r2SCAN gives RbPt2Se3 [R-3m] a hole mass (harmonic mean over directions) of 1.168 m_e.
mBEEF gives MgBeSnPbAs4 [I-4] a hole mass (harmonic mean over directions) of 0.135 m_e and an energy of mixing from MgBeSn2As4 and MgBePb2As4 in the I-4 structure of 5.471 meV/atom.
PBEsol predicts that Zn3SiGe2C3S3 [P31m] has a hole mass (harmonic mean over directions) of 0.506 m_e, a shear modulus (Hill average) of 77.81 GPa, a Young's modulus (Hill average) of 193.1 GPa, a highest zone-centre vibration of the computed cell of 703.4 cm⁻¹, an energy of mixing from ZnGeCS and ZnSiCS in the P3m1 structure of -3.681 meV/atom and a Poisson's ratio (Hill average) of 0.241.
TASK predicts that copper aluminum ditelluride [Pm] has a hole mass (harmonic mean over directions) of 0.409 m_e.
MS0 gives InGaAl8N10 [P4/m] a hole mass (harmonic mean over directions) of 1.623 m_e and an energy of mixing from GaAl4N5 and InAl4N5 in the I4/m structure of 11.84 meV/atom.
PBEsol predicts that Cd2Zn6SeS5Te2 [Cm] has a hole mass (harmonic mean over directions) of 0.252 m_e and an energy of mixing from CdZn3Se3Te and CdZn3S3Te in the Imm2 structure of 0.827 meV/atom.
PBEsol predicts that bismuth metasilicate [Cmc2_1] has a hole mass (harmonic mean over directions) of 1.322 m_e.
HSE06 predicts that SrTe3 [P-42_1m] (remark: doubtful) has a hole mass (harmonic mean over directions) of 0.832 m_e.
MS0 predicts that lithium hexafluorotitanate [P-31m] (remark: doubtful) has a hole mass (harmonic mean over directions) of 2.173 m_e.
PBEsol gives MgCd2HgTe4 [P3m1] a hole mass (harmonic mean over directions) of 0.122 m_e, a shear modulus (Hill average) of 12.90 GPa, a Young's modulus (Hill average) of 34.92 GPa, an elastic constant C11 of 58.83 GPa and an elastic constant C12 of 33.72 GPa.
PBEsol gives BeHg3S4 [P-43m] a hole mass (harmonic mean over directions) of 0.870 m_e, a shear modulus (Hill average) of 22.96 GPa, a Young's modulus (Hill average) of 61.91 GPa, an elastic constant C11 of 86.47 GPa, an elastic constant C12 of 58.86 GPa and an elastic constant C44 of 32.27 GPa.
r2SCAN gives MgSi2O5 [Cmcm] a hole mass (harmonic mean over directions) of 2.815 m_e.
r2SCAN+D4 predicts that InAl2As3 [Cc] has a hole mass (harmonic mean over directions) of 0.223 m_e.
LDA predicts that FeSeS [P213] (remark: doubtful) has a hole mass (harmonic mean over directions) of 2.000 m_e.
SCAN gives a sheet of ordered SnS0.25Se1.75 [Cm] (1 layer) a hole mass (harmonic mean over directions) of 0.359 m_e.
r2SCAN gives GaB4P4Sb [I-4] a hole mass (harmonic mean over directions) of 0.337 m_e.
PBEsol predicts that RbKLiAs [P2_1/m] (remark: doubtful) has a hole mass (harmonic mean over directions) of 3.384 m_e.
mTASK predicts that Cd2Hg2Mg3Zn3Se10 [Pm] has a hole mass (harmonic mean over directions) of 0.398 m_e and a median energy of the optical transitions of 7.223 eV.
SCAN gives Ba2PN3 [Cmcm] a hole mass (harmonic mean over directions) of 1.132 m_e.
PBEsol predicts that ordered MgTe0.5S0.5 [Cm] (remark: doubtful) has a hole mass (harmonic mean over directions) of 0.669 m_e.
r2SCAN+rVV10 predicts that ordered Hf0.5Zr0.5Se3 [P-1] has a hole mass (harmonic mean over directions) of 0.558 m_e and an energy of mixing from HfSe3 and ZrSe3 in the P21/m structure of -0.051 meV/atom.
vdW-DF-cx predicts that BaPdO3 [C2/m] has a hole mass (harmonic mean over directions) of 2.270 m_e.
TM predicts that a sheet of CdPSe2S [C2/m] (2 layers) has a hole mass (harmonic mean over directions) of 0.577 m_e.
PBEsol gives Be2SnGeP4 [I-4] a hole mass (harmonic mean over directions) of 0.238 m_e, a shear modulus (Hill average) of 56.68 GPa, a Young's modulus (Hill average) of 138.7 GPa, an elastic constant C11 of 138.6 GPa and an elastic constant C12 of 56.72 GPa.
rev-vdW-DF2 predicts that a sheet of VNICl3 [P-1] (2 layers) (remark: doubtful) has a hole mass (harmonic mean over directions) of 1.675 m_e.
MS-B86bl gives Na4TlI5 [Immm] a hole mass (harmonic mean over directions) of 0.663 m_e.
HISS predicts that a sheet of FeWO4Cl [P4/nmm] (1 layer) (remark: not the ground state; doubtful) has a hole mass (harmonic mean over directions) of 4.390 m_e.
r2SCAN+rVV10 predicts that a sheet of NbSe2IBr [P-1] (1 layer) has a hole mass (harmonic mean over directions) of 1.470 m_e.
PBEsol predicts that NaLiSeO4 [I-4] (remark: doubtful) has a hole mass (harmonic mean over directions) of 8.042 m_e.
vdW-DF2 gives a sheet of La2SeF2Cl2 [R-3m] (1 layer) a hole mass (harmonic mean over directions) of 0.710 m_e.
PBEsol gives ordered AlAs0.5Sb0.5 [Pmc2_1] a hole mass (harmonic mean over directions) of 0.242 m_e, a shear modulus (Hill average) of 32.16 GPa, a Young's modulus (Hill average) of 82.24 GPa, a Poisson's ratio (Hill average) of 0.279 and a Vickers hardness (empirical estimate) of 4.856 GPa.
TPSS predicts that LaFI2 [P6_3/mmc] has a hole mass (harmonic mean over directions) of 0.769 m_e.